Formula & Space group & System & Functional & Result \\
\hline
tetragonal La$_2$SrS$_2$H$_4$ & I4/mmm & at the lattice parameters of SrAc$_2$S$_2$H$_4$ & SevenNet-0 (machine-learned potential) & lowest optical phonon at the zone centre (negative if imaginary) 45.85 cm⁻¹ \\
tetragonal PdTa$_2$ & I4/mmm & - & optB86b-vdW & lowest optical phonon at the zone centre (negative if imaginary) 91.84 cm⁻¹ \\
tetragonal Ga$_2$PN & P4/mmm & biaxially strained by +1.2% in the (001) plane & r2SCAN & lowest optical phonon at the zone centre (negative if imaginary) -267.6 cm⁻¹ \\
orthorhombic Cd$_2$Mg$_2$CsAs$_3$ & Pmmm & - & PET-OMAD-S+D3(BJ) (machine-learned potential) & lowest optical phonon at the zone centre (negative if imaginary) 49.82 cm⁻¹; mean lattice thermal conductivity at 300 K 1.603 W/(m K); mean lattice thermal conductivity at 300 K with a single isotope of each element 1.613 W/(m K) \\
ZrTiPd2Cu2In2 & P-4m2 & - & PBEsol & lowest optical phonon at the zone centre (negative if imaginary) 27.77 cm⁻¹ \\
TaNiSi & F-43m & at 15 GPa & MACE-MPA-0 (machine-learned potential) & lowest optical phonon at the zone centre (negative if imaginary) 230.1 cm⁻¹ \\
rhombohedral Pd$_3$Mo & R$\bar{3}$m & [1$\bar{1}$00]–[11$\bar{2}$0] shear strain: +6.75% & SevenNet-l3i5 (machine-learned potential) & lowest optical phonon at the zone centre (negative if imaginary) 52.20 cm⁻¹ \\
orthorhombic Rh$_5$Nb & Cmmm & - & HISS & lowest optical phonon at the zone centre (negative if imaginary) 150.8 cm⁻¹ \\
TiNb4AlC2 & P-6m2 & - & MACE-MPA-0 (machine-learned potential) & lowest optical phonon at the zone centre (negative if imaginary) 54.72 cm⁻¹ \\
SnZn4Se5 & Imm2 & - & PET-OMat-S (machine-learned potential) & lowest optical phonon at the zone centre (negative if imaginary) 27.02 cm⁻¹ \\
hexagonal GaV$_2$C & P6$_3$/mmc & - & PBEsol & lowest optical phonon at the zone centre (negative if imaginary) 99.29 cm⁻¹ \\
tetragonal MgCsRbBrCl$_3$ & I4mm & +3% biaxial strain in (001), no Poisson relaxation & PBEsol+D3(BJ)+SOC & lowest optical phonon at the zone centre (negative if imaginary) 45.97 cm⁻¹ \\
tetragonal In$_2$AuAg & P4/mmm & at a pressure of 10 GPa & PBEsol & lowest optical phonon at the zone centre (negative if imaginary) 75.82 cm⁻¹ \\
monoclinic Al$_2$SeS & P2/m & - & PBEsol & lowest optical phonon at the zone centre (negative if imaginary) 58.38 cm⁻¹; mean electronic relative permittivity 6.526; long-wavelength refractive index (mean over directions) 2.555 \\
Pd4Mg3In5 & P-43m & - & PET-OMat-S (machine-learned potential) & lowest optical phonon at the zone centre (negative if imaginary) 65.09 cm⁻¹ \\
alpha-oxygen & - & at a pressure of 6 GPa & r2SCAN+D3(BJ) & lowest optical phonon at the zone centre (negative if imaginary) 49.56 cm⁻¹ \\
tetragonal AlMgBa & I4/mmm & +2% [110] uniaxial strain & PET-OMAD-S (machine-learned potential) & lowest optical phonon at the zone centre (negative if imaginary) 63.44 cm⁻¹ \\
RaSnF6 & R-3 & at 6 GPa & r2SCAN+D3(BJ) & lowest optical phonon at the zone centre (negative if imaginary) 110.3 cm⁻¹; mean electronic relative permittivity 2.463; long-wavelength refractive index (mean over directions) 1.569; birefringence (extraordinary less ordinary index) 0.029 \\
tetragonal Pb$_2$ClF$_5$ & I4mm & - & HSE06 & lowest optical phonon at the zone centre (negative if imaginary) -35.81 cm⁻¹ \\
monoclinic Sn$_2$OF$_2$ & C2/m & - & rVV10 & lowest optical phonon at the zone centre (negative if imaginary) 48.99 cm⁻¹ \\
WVSi2 & P-6m2 & - & PBEsol & lowest optical phonon at the zone centre (negative if imaginary) 172.4 cm⁻¹; resistivity from phonons at 300 K (along c) 20.23 μΩ cm; electrons' mean free path at 300 K 5.665 nm \\
orthorhombic Ni$_4$Fe & Immm & biaxially strained by +3% in the (100) plane & PBEsol & lowest optical phonon at the zone centre (negative if imaginary) 112.8 cm⁻¹ \\
orthorhombic Ni$_2$Nb$_3$Ta & Fmm2 & at the lattice parameters of TaW$_3$Ni$_2$ & r2SCAN & lowest optical phonon at the zone centre (negative if imaginary) 103.7 cm⁻¹ \\
ordered ZnS$_{0.25}$Se$_{0.25}$Te$_{0.5}$ & Cm & under uniaxial strain of +1.5% in the [010] direction & HSE06 & lowest optical phonon at the zone centre (negative if imaginary) 51.90 cm⁻¹ \\